First-principles data

According to RPBE//r²SCAN+rVV10, the etch step *Al + *OH + HBr(g) → *Al-Br + H2O(g) (HBr turning OH into H2O) on hydroxylated α-Al2O3(0001) (5.1 nm⁻² terminal OH, 5.1 nm⁻² bridging OH) (1.37 nm² cell) (remark: not checked against measurements; a barrierless path may exist; a higher saddle may lie on the way; other bonds change too; the saddle covers only a later part of the step; the saddle covers only part of the step) has an E(TS) − E(adsorbed products) of 0.03 eV.
At the HSE06-D3(BJ)//r²SCAN+rVV10 level, the etch step *TiF2 + HF(g) → *TiF2-F + H (on 1 F) (HF splitting its H-F bond; once the site has reacted with 2 HF) on clean anatase TiO2(001) (1.28 nm² cell) (remark: not checked against measurements; a barrierless path may exist; a higher saddle may lie on the way; a lower path may exist; other bonds change too; the product isn't quite the equation's; the saddle may be that of another motion; the surface is metastable, as it has a lower form) shows a reverse reaction barrier of 1.33 eV.
At the RPBE//r²SCAN+rVV10 level, the reaction Ti(NMe2)4 → Ti(NMe2)3* + NMe2* (dissociative adsorption) on bare β-Si3N4(0001) (1.50 nm² cell) (remark: r2SCAN+rVV10 missed its lab check on barriers; a lower path may exist; other bonds change too) shows an E_a,rev of 1.82 eV.
At the RPBE//r²SCAN+rVV10 level, the etch step (*Si)(*SiF)SiF2 + F2(g) → (*Si)SiF3 + *SiF2 (F2 breaking the Si-Si chain bond; once the site has reacted with 1 F2) on F-terminated Si(110) (one F per surface Si atom) (1.25 nm² cell) (remark: r2SCAN+rVV10 missed its lab check on barriers; a ligand bridges two atoms, which the equation doesn't show; a lower path may exist; for an etchant aimed at that atom, though a free one may go elsewhere; the molecule's second half may instead land elsewhere or escape) shows an E_a,rev of 5.95 eV.
At the r²SCAN+rVV10 level, the reaction O-H* + SiMe3(NMe2) → O-SiMe3* + HNMe2 (first ligand exchange) on TiN(111), with a full layer of O in the places of the next N, and H on one O in three (0.93 nm² cell) (remark: this method missed its lab check on barriers; a higher saddle may lie on the way; the saddle covers only a later part of the step; the saddle covers only part of the step) shows a reverse activation barrier measured from the adsorbed final state of 1.54 eV.
At the HSE06-D3(BJ)//r²SCAN+rVV10 with a ωB97M-V cluster correction level, the reaction Mg-O-H* + SiMe3(NMe2) → Mg-O-SiMe3* + HNMe2 (next cycle's ligand exchange; following O-H* + MgCp2 → O-Mg(C5H5)* + CpH and then O-Mg(C5H5)* + H2O → O-Mg(OH)* + CpH; the grafted Mg is bonded to two O and one OH of the surface) on α-cristobalite SiO2(101) with 4.9 single silanols per nm² (1.63 nm² cell) (remark: r2SCAN+rVV10 missed its lab check on barriers; a higher saddle may lie on the way; other bonds change too; the reference surface relaxed to a lower form; the saddle covers only part of the step; the starting fragment isn't quite the equation's) shows an E(TS) − E(adsorbed products) of 1.12 eV and an overall ΔE‡ including the desorption step (greatest rise from any state to any that follows it) of 0.87 eV.
At the rev-vdW-DF2//r²SCAN+rVV10 level, the reaction O-H* + O-SnMe(NMe2)2* → (O)2SnMe(NMe2)* + HNMe2 (later ligand exchange; following O-H* + SnMe(NMe2)3 → O-SnMe(NMe2)2* + HNMe2; the grafted Sn is bonded to one O and one OH of the surface) on hydroxylated rutile SnO2(110), with 4.7 terminal OH and 4.7 bridging OH per nm² (1.29 nm² cell) (remark: r2SCAN+rVV10 missed its lab check on barriers; other bonds change too; sensitive to the slab's thickness) shows a reverse activation barrier measured from the adsorbed final state of 0.39 eV and an E_a,overall incl. desorption (largest energy increase from any state to a later one) of 0.80 eV.
According to r²SCAN+rVV10, an O-vacancy defect near the HfO2(100) (orthorhombic)/SiO2 (amorphous) interface (1.8 Å into the orthorhombic HfO2 from interface 1, total charge 0, reaction: the O vacancy + H2 → 2 H on its cations) (remark: one path at one site in one model; an end point may not be fully relaxed; more than one step, with one saddle converged; the path dips below its end; not checked against measurements) has an E_a,rev of 1.55 eV.
According to HISS, a Si dangling bond (backed by three Si) near the interface of Al2O3 on Si(001) (0.5 Å into the Si from interface 2, the lower (001) face of Si against Al2O3, total charge 0, reaction: Si• + NH3 → Si-NH2 + H) (remark: one path at one site in one model; the bonds that change differ from those named; the end is hardly a minimum; the products have a lower arrangement; not checked against measurements) has an E_a,rev of 0.03 eV.
According to r²SCAN, an N vacancy near the interface of pseudomorphic Al0.25Ga0.75N on GaN(0001) (4.2 Å into the GaN from interface 1, the Ga face, (0001), of GaN against Al0.25Ga0.75N, total charge +2, reaction: H in the N vacancy → the vacancy + H on a nearby anion) (remark: one path at one site in one model; the products have a lower arrangement; not checked against measurements) has an E_a,rev of 0.77 eV and an energy of reaction (final minus initial state) of 1.53 eV.
At the HSE level, an O vacancy near the interface of HfO2/SiO2 on Si(110) (0.5 Å into the amorphous SiO2 from interface 1, the upper (110) face of Si against SiO2, total charge +1, reaction: among the atoms of Si-H-Si, a step that breaks Si-H and forms Si-Si and O-H) (remark: one path at one site in one model; a more direct path may be much lower; more than one step, with one saddle converged; the products have a lower arrangement; not checked against measurements) shows an E_a,rev of 1.28 eV.
At the RPBE//r²SCAN+rVV10 level, the etch step (*Ge)Ge(OH)3 + H2O(g) + NH3(g) → *GeH + Ge(OH)4(g) + NH3(g) (H2O breaking the last Ge-Ge back bond, with NH3 as the proton's relay; once the site has reacted with 2 H2O) on H-terminated Ge(110) (one H per surface Ge atom) (1.36 nm² cell) (remark: r2SCAN+rVV10 missed its lab check on barriers; may include the relief of strain in an etched pit) shows an E_a,rev (from an intermediate) of 2.23 eV.
At the r²SCAN+rVV10 level, the ligand transfer F* + SiCl4 → Cl* + SiFCl3, which hands Cl to a top Hf atom (originally bonded to 6 F; already with 2 Cl in place of as many F) on HfF4(100) surface (1.52 nm² cell) (remark: this method missed its lab check on barriers; other bonds change too) shows a reverse reaction barrier with the products still adsorbed of 1.45 eV.
According to r²SCAN+rVV10, the etch step *NH + HF(g) → F (on 1 W) + *NH-H (HF splitting its H-F bond; once the site has reacted with 1 HF) on bare tetragonal W2N(001), of the β-Mo2N type (1.46 nm² cell) (remark: not checked against measurements; a higher saddle may lie on the way; the saddle covers only a later part of the step; the saddle covers only part of the step; the surface is metastable, as it has a lower form) has a reverse reaction barrier of 1.64 eV.
At the r²SCAN+rVV10 level, the etch step *GaCl + *N + HF(g) + HF(g) → *GaCl-F + *N-H + HF(g), where F is shared with Ga and Ga (HF splitting its H-F bond over GaCl and N, with a second HF as the proton's relay) on GaN(0001) with 75 % Cl coverage relative to top-layer Ga (at a site where one N atom starts bonded to Ga at 1.93, Ga at 1.94, Ga at 1.95, Ga at 1.98 Å, 1.05 nm² cell) (remark: not checked against measurements; a higher saddle may lie on the way; other bonds change too; the polar slab has an unscreened field; the product isn't quite the equation's; the saddle covers only a later part of the step; the saddle covers only part of the step) shows a reverse activation barrier relative to an intermediate of 0.78 eV.
At the HSE level, an O vacancy near the Al2O3/In-terminated InP(001) interface (0.1 Å into the amorphous Al2O3 from interface 1, the upper cation-terminated (001) face of InP against Al2O3, total charge 0, reaction: the O vacancy + H2 → 2 H on its cations) (remark: one path at one site in one model; the products have a lower arrangement; not checked against measurements) shows an E_a,rev of 1.09 eV and an energy of reaction (final minus initial state) of -0.10 eV.
According to ωB97M-V//r²SCAN+rVV10, the ligand transfer O* + GeF4 → O-GeF3* + F*, which hands F to a top Hf atom (originally bonded to 6 O) on adsorbate-free m-HfO2(-111) (1.31 nm² cell) (remark: not checked against measurements; a higher saddle may lie on the way; the saddle covers only a later part of the step; the saddle covers only part of the step) has a reverse reaction barrier of 0.00 eV.
At the rev-vdW-DF2//r²SCAN+rVV10 level, the reaction Mg (adatom) + Ga (top layer) → Mg (top layer) + Ga (adatom) (an adatom's exchange into the top layer) on unpassivated clean GaP(110) surface (1.25 nm² cell) (remark: not checked against measurements) shows an E_a,rev of 1.09 eV.
According to HSE06-D3(BJ)//r²SCAN+rVV10 with a ωB97M-V cluster correction, the etch step (*Ge)2SiCl2 + Cl(g) → (*Ge)SiCl3 + *Ge• (Cl• breaking the Si-Ge back bond, from the Si side; once the site has reacted with 1 Cl2) on Si0.5Ge0.5(100)-(2×1), with one Cl on each dimer atom (at a site where one Si atom starts bonded to Cl at 2.03, Cl at 2.09, Ge at 2.37, Ge at 2.43 Å, 1.22 nm² cell) (remark: r2SCAN+rVV10 missed its lab check on barriers; a higher saddle may lie on the way; includes the strain of a crowded layer; one random arrangement of the alloy; semilocal DFT tends to lower or remove radicals' barriers; the path was followed in a higher electronic state; the saddle covers only a later part of the step; the saddle covers only part of the step; the saddle may be that of another motion) has a reverse reaction barrier of 2.63 eV.
At the RPBE//r²SCAN+rVV10 level, the reaction S-H* + SiMe3(NMe2) → S-SiMe3* + HNMe2 (first ligand exchange) on zinc-blende ZnS(110) bearing a full H2S layer (one per top Zn) that is one-third dissociated to SH and H (1.22 nm² cell) (remark: r2SCAN+rVV10 missed its lab check on barriers; a barrierless path may exist; a higher saddle may lie on the way; a lower path may exist; the reference surface relaxed to a lower form; the saddle covers only a later part of the step; the saddle covers only part of the step) shows a reverse activation barrier measured from the adsorbed final state of 1.14 eV.
At the RPBE level, an O vacancy defect near the interface of an amorphous SiO2 film with a β-Ga2O3(-201) substrate (5.1 Å into the amorphous SiO2 from interface 1, total charge 0, reaction: Si-Si + H2 → Si-H + H-Si) (remark: one path at one site in one model; not checked against measurements) shows an E_a,rev of 2.36 eV.
At the HSE06-D3(BJ)//r²SCAN+rVV10 level, the ligand transfer O* + COF2 → O-COF* + F*, which hands F to a top Zr atom (originally bonded to 6 O) on bare monoclinic ZrO2(-111) (1.33 nm² cell) (remark: not checked against measurements; a higher saddle may lie on the way; a lower path may exist; the ligand ends on another atom; the saddle covers only a later part of the step; the saddle covers only part of the step) shows a reverse reaction barrier of 1.25 eV.
At the HSE level, a germanium dangling bond with two Si back-bonds and one Ge back-bond near the SiO2/Si0.25Ge0.75(001) interface, Si0.25Ge0.75 relaxed (0.9 Å into the Si0.25Ge0.75 from interface 1, total charge 0, reaction: Ge-H → H in one of that atom's back bonds) (remark: one path at one site in one model; the products have a lower arrangement; this method missed its lab check) shows an E_a,rev of 0.25 eV and an energy of reaction (final minus initial state) of 1.39 eV.
At the r²SCAN level, a near-interface O vacancy in the nitrided SiO2/4H-SiC system on the polar (0001) and (000-1) faces (0.4 Å into the amorphous SiO2 from interface 1, the Si face, (0001), of 4H-SiC against nitrided SiO2, total charge 0, reaction: Si-Si + NH3 → Si-NH2 + H-Si) (remark: one path at one site in one model; an end point may not be fully relaxed; may include a change elsewhere in the stack; not checked against measurements) shows an E_a,rev of 1.36 eV.
According to r²SCAN, a Ge DB backed by three Ge atoms near the Ge(001)/GeO2 interface (1.5 Å into the Ge from interface 2, total charge 0, reaction: Ge-H + H2O → Ge-OH + H2) (remark: one path at one site in one model; the products have a lower arrangement; not checked against measurements) has an E_a,rev of 1.51 eV and an energy of reaction (final minus initial state) of 0.35 eV.
According to HSE, a three-Ga-backed N dangling-bond trap near SiO2 on polar-face GaN (0.9 Å into the GaN from interface 2, the N face, (000-1), of GaN against SiO2, total charge 0, reaction: N-H → bare N + H on a nearby anion) (remark: one path at one site in one model; the products have a lower arrangement; not checked against measurements) has an E_a,rev of 0.13 eV and an energy of reaction (final minus initial state) of 0.98 eV.
At the ωB97M-V//r²SCAN+rVV10 level, the reaction Mg(C5H5)2(g) + H* → MgC5H5* + C5H6(g) (exchange with a surface group; the molecule's C atom bonds to the surface group's H atom, and the rest of the molecule stays on the surface) at a surface Ga atom on In0.25Ga0.75N(0001) surface with hydrogen adatoms (H on three top atoms in four, 1.11 nm² cell) (remark: not checked against measurements; one random arrangement of the alloy) shows an activation energy of the reverse step, largest rise from a minimum to a saddle of 0.86 eV.
At the RPBE//r²SCAN+rVV10 level, the etch step *InCl + Cl2(g) → *InCl-Cl + Cl (on 1 P), where Cl is shared with In (Cl2 splitting its Cl-Cl bond; once the site has reacted with 1 Cl2) on InP(110) at zero adsorbate coverage (1.47 nm² cell) (remark: not checked against measurements; a barrierless path may exist; a higher saddle may lie on the way; a lower path may exist; the saddle covers only a later part of the step; the saddle covers only part of the step) shows a reverse reaction barrier of 0.13 eV.
At the RPBE//r²SCAN+rVV10 level, the ligand transfer F* + SiCl4 → Cl* + SiFCl3, which hands Cl to a top Ga atom (originally bonded to 5 F; already with 1 Cl in place of as many F) on (01-12) GaF3 at the fivefold site (2.01 nm² cell) (remark: r2SCAN+rVV10 missed its lab check on barriers; a higher saddle may lie on the way; other bonds change too; the saddle covers only a later part of the step; the saddle covers only part of the step) shows a reverse reaction barrier with the products still adsorbed of 0.60 eV.
According to HISS, an N vacancy near the SiO2/polar-Al0.25Ga0.75N interfaces (0.7 Å into the Al0.25Ga0.75N from interface 2, the N face, (000-1), of Al0.25Ga0.75N against SiO2, total charge +2, reaction: H in the N vacancy → the vacancy + H on a nearby anion) (remark: one path at one site in one model; may include a change elsewhere in the stack; the products have a lower arrangement; not checked against measurements) has an E_a,rev of 1.68 eV and an energy of reaction (final minus initial state) of 0.01 eV.
According to HSE, a Si dangling bond (backed by three Si) near the interface of Si2N2O on Si(001) (1.0 Å into the Si from interface 2, total charge 0, reaction: Si• + H2O → Si-OH + H) (remark: one path at one site in one model; the bonds that change differ from those named; the released atom ends up bonded, not free; not checked against measurements) has an E_a,rev of 1.29 eV.
At the HSE level, V_O defect in the interface region of HfO2 on Si(001) (2.7 Å into the amorphous HfO2 from interface 1, the upper (001) face of Si against HfO2, total charge 0, reaction: the O vacancy + H2 → 2 H on its cations) (remark: one path at one site in one model; the H2 is bound to the site; a doubtful saddle; no saddle lies above both ends; not checked against measurements) shows an E_a,rev of 2.06 eV.